[HSE06 on r²SCAN geometries] amorphous 1:1:2 indium-gallium-zinc oxide, Ga atom (bonded to 4 O; 3.00 Å from the defect) at an O vacancy (charge +2; the missing O was bonded to 1 In and 2 Ga; nearest metals In at 2.2 Å, Ga at 3.0 Å, Ga at 3.0 Å, Zn at 3.1 Å and Ga at 3.4 Å) (remark: such values missed their lab check; a learned potential made the glass): quadrupole coupling C_Q of ⁷¹Ga = 26.1 MHz
[DFT (r2SCAN)] amorphous 1:3:2 indium-gallium-zinc oxide, Ga atom (bonded to 4 O; 2.51 Å from the defect) at interstitial H (charge -1; as a hydroxyl; nearest metals Ga at 2.4 Å, Ga at 2.5 Å, Ga at 2.5 Å, Ga at 2.7 Å and In at 3.3 Å) (remark: such values missed their lab check; a learned potential made the glass; it may ionize in a larger cell; metals trap two of the electrons, and in HSE06 such forms are almost never as stable as charge +1): quadrupole coupling C_Q of ⁷¹Ga = -32.5 MHz, field-gradient asymmetry η = 0.44
[HSE06 on r²SCAN geometries] amorphous Ga2O3, Ga atom (bonded to 5 O; 3.57 Å from the defect) at an O vacancy (charge 0; the missing O was bonded to 3 Ga; nearest metals Ga at 1.5 Å, Ga at 1.7 Å, Ga at 2.2 Å, Ga at 3.3 Å and Ga at 3.5 Å) (remark: such values missed their lab check; a learned potential made the glass): quadrupole coupling C_Q of ⁷¹Ga = 8.5 MHz
[LAK on r²SCAN geometries] amorphous 2:2:1 indium-gallium-zinc oxide, Ga atom (bonded to 5 O at 1.87 to 1.96 Å), quenched, defect-free, sample ID 1 (remark: such values missed their lab check; a learned potential made the glass): quadrupole coupling C_Q of ⁷¹Ga = 20.0 MHz
[LAK on r²SCAN geometries] amorphous 5:1:3 indium-gallium-zinc oxide, Ga atom (bonded to 4 O; 3.69 Å from the defect) at interstitial H (charge +1; as a hydroxyl; nearest metals In at 2.6 Å, Zn at 2.6 Å, In at 2.6 Å, In at 2.6 Å and In at 2.7 Å) (remark: such values missed their lab check; a learned potential made the glass): quadrupole coupling C_Q of ⁷¹Ga = -14.9 MHz
[LAK on r²SCAN geometries] amorphous 2:1:1 indium-gallium-zinc oxide, Ga atom (bonded to 4 O; 3.14 Å from the defect) at interstitial H (charge +1; as a hydroxyl; nearest metals Zn at 2.4 Å, Ga at 2.5 Å, In at 2.7 Å, Zn at 2.8 Å and Ga at 3.1 Å) (remark: such values missed their lab check; a learned potential made the glass; the sign means little, as η is near 1): quadrupole coupling C_Q of ⁷¹Ga = -19.3 MHz
[LAK on r²SCAN geometries] amorphous 1:4:1 indium-gallium-zinc oxide, Ga atom (bonded to 4 O; 3.68 Å from the defect) at an O vacancy holding one H (charge +1; as H on metal; the missing O was bonded to 3 Ga; nearest metals Ga at 1.8 Å, Ga at 2.0 Å, Ga at 2.1 Å, Ga at 2.8 Å and Ga at 3.4 Å) (remark: such values missed their lab check; a learned potential made the glass): quadrupole coupling C_Q of ⁷¹Ga = 16.4 MHz
[DFT (r2SCAN)] a-InGaZnO₄, Ga atom (bonded to 4 O; 3.74 Å from the defect) at an O vacancy (charge 0; the missing O was bonded to 1 Ga and 3 Zn; nearest metals Ga at 1.5 Å, Zn at 1.5 Å, Zn at 2.6 Å, Zn at 2.7 Å and Ga at 3.6 Å) (remark: such values missed their lab check; a learned potential made the glass): quadrupole coupling C_Q of ⁷¹Ga = 15.2 MHz, field-gradient asymmetry η = 0.87
[r²SCAN with semicore states] a-In-Ga-O (cation ratio In:Ga = 1:1), Ga atom (bonded to 5 O at 1.88 to 2.04 Å) (the lower in coupling of 2 such), quenched, defect-free, sample ID 3 (remark: such values missed their lab check; a learned potential made the glass): quadrupole coupling C_Q of ⁷¹Ga = 15.2 MHz
[HSE06 on r²SCAN geometries] amorphous In-Ga-Zn oxide (In:Ga:Zn = 2:3:1), Ga atom (bonded to 4 O at 1.80 to 1.89 Å), defect-free, quenched sample 2 (remark: such values missed their lab check; a learned potential made the glass): quadrupole coupling C_Q of ⁷¹Ga = -16.0 MHz
[LAK on r²SCAN geometries] a-Ga-Zn-O (cation ratio Ga:Zn = 1:2), Ga atom (bonded to 4 O at 1.83 to 1.88 Å) (the 3rd highest in coupling of 3 such), quenched, defect-free, sample ID 2 (remark: such values missed their lab check; a learned potential made the glass): quadrupole coupling C_Q of ⁷¹Ga = -10.6 MHz
[HSE06 on r²SCAN geometries] amorphous Ga-Zn oxide (Ga:Zn = 1:1), Ga atom (bonded to 4 O; 3.44 Å from the defect) at interstitial H (charge -1; as H on metal; nearest metals Ga at 1.6 Å, Zn at 2.4 Å, Ga at 3.0 Å, Ga at 3.2 Å and Zn at 3.3 Å) (remark: such values missed their lab check; a learned potential made the glass; usually not the lowest form at this charge): quadrupole coupling C_Q of ⁷¹Ga = -14.4 MHz